r²SCAN+SOC run on orthorhombic Mo3Ta3W2(010) slab [No. 71], film thickness 11.2 Å finished: work function Φ = 4.75 eV